{"formula": "Ti3CBi", "sg": "Cmcm", "xc": "r2SCAN", "shear modulus μ [GPa]": 56, "Young's modulus [GPa]": 146}
{"formula": "InAl₂F₉", "sg": "P321", "xc": "r2SCAN", "shear modulus μ [GPa]": 43, "Young's modulus [GPa]": 84}
{"formula": "SrAg₃O₄", "sg": "Pm3̄n", "xc": "r2SCAN", "shear modulus μ [GPa]": 34, "Young's modulus [GPa]": 93}
{"formula": "Pd₅GaAs", "sg": "P4/mmm", "xc": "r2SCAN", "shear modulus μ [GPa]": 65, "Young's modulus [GPa]": 173}
{"formula": "Cu2HgSiSe2S2", "sg": "C2", "xc": "r2SCAN", "shear modulus μ [GPa]": 28, "Young's modulus [GPa]": 74}
{"formula": "Zr₂Nb₂C₃", "sg": "R3̄m", "xc": "r2SCAN+rVV10", "shear modulus μ [GPa]": 144, "Young's modulus [GPa]": 357}
{"formula": "CsAsOF₄", "sg": "P2₁/c", "xc": "r2SCAN+rVV10", "shear modulus μ [GPa]": 11, "Young's modulus [GPa]": 29}
{"formula": "BaIr2B2", "sg": "I4/mmm", "xc": "r2SCAN", "shear modulus μ [GPa]": 67, "Young's modulus [GPa]": 167}
{"formula": "TiNb₄Mo₃", "sg": "R3̄m", "xc": "PBEsol", "shear modulus μ [GPa]": 68, "Young's modulus [GPa]": 185}
{"formula": "ZrSn₂O₆", "sg": "P4₂/mnm", "xc": "r2SCAN", "shear modulus μ [GPa]": 97, "Young's modulus [GPa]": 252}
{"formula": "nickel(IV) oxide", "sg": "R3̄m", "xc": "r2SCAN+U", "shear modulus μ [GPa]": 44, "Young's modulus [GPa]": 108}
{"formula": "CaMo₅O₈", "sg": "P2₁/c", "xc": "r2SCAN", "shear modulus μ [GPa]": 87, "Young's modulus [GPa]": 225}
{"formula": "Ho3AsS2", "sg": "Immm", "xc": "r2SCAN", "shear modulus μ [GPa]": 59, "Young's modulus [GPa]": 147}
{"formula": "yttrium scandium aluminium garnet", "sg": "Ia3̄d", "xc": "r2SCAN+rVV10", "shear modulus μ [GPa]": 93, "Young's modulus [GPa]": 236}
{"formula": "MgZn₂Te₃", "sg": "Cmc2₁", "xc": "r2SCAN", "shear modulus μ [GPa]": 20, "Young's modulus [GPa]": 51}
{"formula": "MgZnTeSe", "sg": "R3m", "xc": "r2SCAN", "shear modulus μ [GPa]": 20, "Young's modulus [GPa]": 54}
{"formula": "Cd₂Ge₃O₈", "sg": "C2/m", "xc": "r2SCAN", "shear modulus μ [GPa]": 56, "Young's modulus [GPa]": 150}
{"formula": "Sr₂SnBi₂", "sg": "Immm", "xc": "PBEsol", "shear modulus μ [GPa]": 21, "Young's modulus [GPa]": 53}
{"formula": "Pt5Cu2Ge", "sg": "Cmmm", "xc": "r2SCAN", "shear modulus μ [GPa]": 64, "Young's modulus [GPa]": 177}
{"formula": "TaSbO4", "sg": "Pnna", "xc": "r2SCAN", "shear modulus μ [GPa]": 52, "Young's modulus [GPa]": 134}
{"formula": "Sr₃Al₃Ge₂SbO₁₄", "sg": "P321", "xc": "r2SCAN", "shear modulus μ [GPa]": 52, "Young's modulus [GPa]": 134}
{"formula": "SnB₄S₇", "sg": "Pmn2₁", "xc": "r2SCAN+rVV10", "shear modulus μ [GPa]": 56, "Young's modulus [GPa]": 129}
{"formula": "Ti₃Zn", "sg": "Pm3̄m", "xc": "r2SCAN", "shear modulus μ [GPa]": 55, "Young's modulus [GPa]": 142}
{"formula": "Zn2SnGeSb4", "sg": "I-4", "xc": "r2SCAN", "shear modulus μ [GPa]": 29, "Young's modulus [GPa]": 73}
{"formula": "copper(II) orthovanadate", "sg": "P1̄", "xc": "r2SCAN+U", "shear modulus μ [GPa]": 50, "Young's modulus [GPa]": 128}
{"formula": "HfTi2Ge", "sg": "Cmcm", "xc": "r2SCAN", "shear modulus μ [GPa]": 73, "Young's modulus [GPa]": 185}
{"formula": "Cu6MoO8", "sg": "R-3", "xc": "r2SCAN+U", "shear modulus μ [GPa]": 40, "Young's modulus [GPa]": 111}
{"formula": "germanium ditelluride", "sg": "I4̄2d", "xc": "r2SCAN", "shear modulus μ [GPa]": 9, "Young's modulus [GPa]": 22}
{"formula": "K₂Pb₂Ti₂O₇", "sg": "P3̄", "xc": "r2SCAN", "shear modulus μ [GPa]": 19, "Young's modulus [GPa]": 49}
{"formula": "BaV₃O₈", "sg": "P2₁/m", "xc": "r2SCAN+U", "shear modulus μ [GPa]": 33, "Young's modulus [GPa]": 86}
{"formula": "YTi4N6", "sg": "Cmcm", "xc": "r2SCAN", "shear modulus μ [GPa]": 159.2, "Young's modulus [GPa]": 391}
{"formula": "Na2CaBi2Nb4O15", "sg": "Cmc21", "xc": "r2SCAN", "shear modulus μ [GPa]": 61, "Young's modulus [GPa]": 149}